Calculated properties

MgZn3Se4 (P-43m), interstitial As, an ordered alloy
functional: r²SCAN with HSE06 band edges
remark: a lower state may be missing; the guest may have taken a host atom's site; an unsure finite-size correction; the host's gap may be too narrow
(3+/+) level relative to the valence band maximum: 0.38 eV
(3+/+) level's depth below the conduction band minimum: 2.26 eV

cubic zinc telluride (ZnTe) (F$\bar{4}$3m), Sn$_\text{Zn}$, net spin 1 μB at charge +1 and 0 μB at charge 0
functional: DD-r²SCAN
(+/0) level relative to the valence band maximum: 1.15 eV
donor ionization energy (+/0): 1.34 eV

cubic ordered Ga$_{0.875}$Al$_{0.125}$As (F$\bar{4}$3m), Cl$_\text{As}$, an ordered alloy, on the 16e site with 4 Ga neighbours at a mean 2.46 Å
functional: DD-RSH-CAM
remark: spin-orbit coupling matters here, and is left out
(2+/0) level relative to the valence band maximum: 1.14 eV
(2+/0) level's depth below the conduction band minimum: 0.57 eV

2H-aluminum nitride, Mg$_\text{Al}$-V$_\text{Al}$, net spin 2 μB at charge 0 and 3 μB at charge -1
functional: DD-r²SCAN
remark: the spin is unsure; may be a broken-symmetry spin state
acceptor ionization energy (0/−): 2.15 eV
(0/−) level's depth below the conduction band minimum: 4.50 eV

polar orthorhombic hafnium oxide (Pca2$_{1}$), Mg$_\text{Hf}$, net spin 1 μB at charge -1 and 0 μB at charge -2
functional: HSE
remark: one charge is never the lowest (negative U)
(−/2−) level relative to the valence band maximum: 1.13 eV
(−/2−) level's depth below the conduction band minimum: 4.96 eV

zinc-blende gallium antimonide (F$\bar{4}$3m), Bi$_\text{Ga}$
functional: HSE
remark: an unsure finite-size correction; spin-orbit coupling matters here, and is left out
(+/0) level relative to the valence band maximum: 0.50 eV
donor ionization energy (+/0): 0.38 eV

cubic calcium fluoride (CaF$_{2}$) (Fm$\bar{3}$m), O$_\text{F}$, net spin 1 μB at charge +2 and 0 μB at charge +1
functional: DD-r²SCAN
(2+/+) level relative to the valence band maximum: 3.03 eV
(2+/+) level's depth below the conduction band minimum: 9.73 eV

4H-silicon carbide (P6$_{3}$mc), Cl$_\text{C}$-Ga$_\text{Si}$, in its lowest form at each charge
functional: HSE
remark: its two charges lie on unlike sites or axes; not checked against measurements
(2+/+) level relative to the valence band maximum: 2.17 eV
pressure coefficient of the (+2/+1) transition level relative to the valence band maximum: 8 meV/GPa
pressure dependence of the (+2/+1) level depth below E$_{C}$, d(E$_{C}$ − E$_{T}$)/dP: -5 meV/GPa

Sb_S defect in a free-standing 1T-PtS$_{2}$ monolayer
functional: r²SCAN+rVV10
remark: such values missed their lab check
(+/0) level relative to the valence band maximum: 0.12 eV
donor ionization energy (+/0): 1.94 eV
ε(+1/0) vs. vacuum: -6.56 eV
acceptor ionization energy (0/−): 1.04 eV
(0/−) level's depth below the conduction band minimum: 1.03 eV
ε(0/-1) vs. vacuum: -5.64 eV

wurtzite BeO (P63mc), Ag on Be's site
functional: DD-RSH-CAM
remark: less sure for a partly filled d or f shell; the carriers may be the host's own; a charge may not be stable; the host's gap may be too wide; this method missed its lab check
(3+/2+) level relative to the valence band maximum: 0.51 eV
(3+/2+) level's depth below the conduction band minimum: 11.16 eV
(2+/+) level relative to the valence band maximum: 1.55 eV
(2+/+) level's depth below the conduction band minimum: 10.11 eV

single interstitial Mo atom in a-Hf$_{2}$Si$_{2}$O$_{5}$N$_{2}$, mean over cells' lowest sites
functional: HSE06 on r²SCAN geometries
remark: not checked against measurements; a learned potential made the glass
(5+/4+) level relative to the valence band maximum: 0.58 eV
(4+/3+) level relative to the valence band maximum: 1.05 eV
(3+/2+) level relative to the valence band maximum: 2.09 eV
(2+/0) level relative to the valence band maximum: 2.94 eV

beta-silicon nitride, Fe$_\text{Si}$, in its lowest form at each charge
functional: r²SCAN
remark: not checked against measurements
(−/2−) level relative to the valence band maximum: 3.34 eV
pressure coefficient of the (-1/-2) transition level relative to the valence band maximum: 15 meV/GPa
pressure dependence of the (-1/-2) level depth below E$_{C}$, d(E$_{C}$ − E$_{T}$)/dP: -1 meV/GPa

orthorhombic disilicon dinitride oxide (Si$_{2}$N$_{2}$O) (Cmc2$_{1}$), Ti$_\text{Si}$, net spin 0 μB at charge 0 and 1 μB at charge -1
functional: HISS
remark: this method missed its lab check
acceptor ionization energy (0/−): 4.51 eV
(0/−) level's depth below the conduction band minimum: 2.92 eV

low quartz (silica), C$_\text{O}$-K$_\text{i}$, net spin 0 μB at charge +3 and 1 μB at charge +2
functional: DD-r²SCAN
remark: it has rearranged away from the named sites; the same atoms are lower as another defect; the pair isn't bound at some charges; an unsure charge correction
(3+/2+) level relative to the valence band maximum: 2.24 eV
(3+/2+) level's depth below the conduction band minimum: 8.34 eV

tetragonal ordered In$_{0.5}$Al$_{0.5}$P (P$\bar{4}$m2), C$_\text{In}$
functional: G₀W₀@r²SCAN + r²SCAN relaxation energies
remark: not converged with the cell's size; not checked against measurements
(+/0) level relative to the valence band maximum: 1.43 eV
acceptor ionization energy (0/−): 1.65 eV

Pd dissolved interstitially in amorphous silicon nitride SiN:H with 20% H, mean over cells' lowest sites
functional: r²SCAN+rVV10 on r²SCAN geometries
remark: not checked against measurements; the glass is a bond-switching model; the guest binds to a flaw of the glass in some cells
(2+/+) level relative to the valence band maximum: 0.70 eV
(+/0) level relative to the valence band maximum: 1.04 eV
acceptor ionization energy (0/−): 2.95 eV

alpha-alumina, Sc$_\text{Al}$, net spin 0 μB at charge 0 and 1 μB at charge -1
functional: DD-r²SCAN
acceptor ionization energy (0/−): 8.65 eV
(0/−) level's depth below the conduction band minimum: 1.49 eV

Mn on Mo's site beside an adatom of H in free-standing monolayer 2H-MoTe2
functional: rev-vdW-DF2
remark: the same atoms are lower as another defect; its spin or shape changed in this method; such values missed their lab check
(+/0) level relative to the valence band maximum: 0.19 eV
donor ionization energy (+/0): 0.92 eV
ε(+1/0) vs. vacuum: -4.89 eV
acceptor ionization energy (0/−): 0.79 eV
(0/−) level's depth below the conduction band minimum: 0.32 eV
ε(0/-1) vs. vacuum: -4.29 eV

stibnite antimony trisulfide (Pnma), Bi$_\text{S}$, on the 4c site with 3 Sb neighbours at a mean 2.75 Å
functional: HSE
remark: spin-orbit coupling matters here, and is left out; a lower state may be missing; not checked against measurements
(3+/+) level relative to the valence band maximum: 0.69 eV
(3+/+) level's depth below the conduction band minimum: 1.15 eV
(+/−) level relative to the valence band maximum: 1.10 eV
(+/−) level's depth below the conduction band minimum: 0.73 eV

cubic ordered In$_{0.25}$Al$_{0.75}$As (P$\bar{4}$3m), C$_\text{i}$, an ordered alloy
functional: r²SCAN with HSE06 band edges
remark: a lower state may be missing
(+/0) level relative to the valence band maximum: 0.91 eV
donor ionization energy (+/0): 1.24 eV
acceptor ionization energy (0/−): 1.25 eV
(0/−) level's depth below the conduction band minimum: 0.90 eV

α-aluminum fluoride (R$\bar{3}$c), Nb$_\text{Al}$
functional: G₀W₀@r²SCAN + r²SCAN relaxation energies
remark: less sure for a partly filled d or f shell; an unsure finite-size correction; the host's gap may be too narrow; not converged with the cell's size; not checked against measurements
(2+/+) level relative to the valence band maximum: 5.35 eV

β-gallium oxide (C2/m), F$_\text{O}$-V$_\text{Ga}$, on the Ga site with 4 O neighbours at a mean 1.84 Å and the O site with 3 Ga neighbours at a mean 1.91 Å, net spin 3 μB at charge +1 and 2 μB at charge 0, in a metastable form at charge +1
functional: DD-r²SCAN
(+/0) level relative to the valence band maximum: 1.29 eV
donor ionization energy (+/0): 4.26 eV

diamond cubic Si (Fd-3m), Pt on Si's site next to interstitial C, net spin 1 μB at charge +1 and 0 μB at charge 0, in a metastable form at charge +1
functional: r²SCAN
remark: the same atoms are lower as another defect; the spin is unsure; this method missed its lab check
(+/0) level relative to the valence band maximum: 0.02 eV
donor ionization energy (+/0): 0.76 eV

zircon (ZrSiO$_{4}$), N$_\text{i}$
functional: r²SCAN with HSE06 band edges
remark: a lower state may be missing; the host's gap may be too narrow
acceptor ionization energy (0/−): 2.94 eV
(0/−) level's depth below the conduction band minimum: 3.51 eV